Simulation summary

At the HSE06 hybrid DFT level, AsOF (#4) shows a computed smallest direct gap of 5.67 eV and a computed fundamental gap including spin–orbit effects of 5.41 eV.
According to HSE06 hybrid DFT, cesium plutonium ruthenium oxide (CsPuRuO6) (#2) has a computed smallest direct gap of 1.76 eV.
According to HSE06 hybrid DFT, lithium neodymium thulium selenide (Li2NdTmSe4) (#10) (remark: 4f levels left out) has a computed smallest direct gap of 2.24 eV.
According to GW (G0W0@r2SCAN), RbBF4 (Pnma) has a computed smallest direct gap of 13.49 eV, a VBM quasiparticle weight Z of 0.84, a quasiparticle weight at the conduction band minimum of 0.91, a computed fundamental gap including spin–orbit effects of 13.46 eV and a computed smallest direct gap including spin–orbit coupling (SOC) of 13.48 eV.
According to HSE06 hybrid DFT, AgFeCl5 (C2/c) has a computed smallest direct gap of 0.99 eV.
At the r2SCAN+U level, MnNbVO6 (P21/m) shows a computed smallest direct gap of 1.52 eV.
According to r2SCAN+U+rVV10, mercury iron bromide (HgFeBr4) (#112) has a computed smallest direct gap of 1.87 eV and a computed fundamental gap including spin–orbit effects of 1.68 eV.
According to HSE06 hybrid DFT, actinium magnesium tantalum oxide (Ac3Mg2TaO9) (#164) has a computed smallest direct gap of 4.87 eV, a computed fundamental gap including spin–orbit effects of 4.77 eV and a computed smallest direct gap including spin–orbit coupling (SOC) of 4.77 eV.
At the HSE06 hybrid DFT level, cesium scandium iodide (Cs2ScI5) (#107) shows a computed smallest direct gap of 3.67 eV, a computed fundamental gap including spin–orbit effects of 3.39 eV and a computed smallest direct gap including spin–orbit coupling (SOC) of 3.39 eV.
According to HSE06 hybrid DFT, Ca13Sc6F43 (R3) has a computed smallest direct gap of 0.46 eV.
According to r2SCAN+U, Fe3B7O14 (#9) has a computed smallest direct gap of 2.08 eV.
According to r2SCAN meta-GGA, Tm5As2O10Cl (#12) (remark: 4f levels left out) has a computed smallest direct gap of 3.58 eV.
At the HSE06 hybrid DFT level, Na2S2O6·2H2O (#62) shows a computed smallest direct gap of 7.34 eV and a computed fundamental gap including spin–orbit effects of 7.34 eV.
According to HSE06 hybrid DFT, MnCu2GeTe4 (#121) has a computed smallest direct gap of 0.85 eV.
According to r2SCAN+U, barium manganese oxide (Ba2Mn3O8) (#12) has a computed smallest direct gap of 1.94 eV.
According to HSE06 hybrid DFT, Ga5P3Se3 (Pmm2) has a computed smallest direct gap of 1.70 eV and a computed fundamental gap including spin–orbit effects of 1.58 eV.
At the HSE06 hybrid DFT level, KPuO(AsO4) (C2/c) shows a computed smallest direct gap of 2.75 eV.
According to r2SCAN+rVV10, magnesium zinc chloride (Mg2ZnCl6) (#162) has a computed smallest direct gap of 5.42 eV.
At the HSE06 hybrid DFT level, C14H20N2S2 (#14) shows a computed smallest direct gap of 3.27 eV and a computed fundamental gap including spin–orbit effects of 3.27 eV.
At the HSE06 hybrid DFT level, ZnLiAsS4 (#82) shows a computed smallest direct gap of 3.41 eV and a computed fundamental gap including spin–orbit effects of 3.12 eV.
According to HSE06 hybrid DFT, cesium cadmium chromium chloride (Cs2CdCrCl6) (#139) has a computed smallest direct gap of 2.52 eV.
According to HSE06 hybrid DFT, sodium thorium plutonium nitride (Na3Th2PuN6) (#12) has a computed smallest direct gap of 1.82 eV.
At the r2SCAN+U level, LaCrAs2O8 (#164) shows a computed smallest direct gap of 3.26 eV.
According to r2SCAN+rVV10, C8H8I2 (P21/c) has a computed smallest direct gap of 2.79 eV and a computed fundamental gap including spin–orbit effects of 2.59 eV.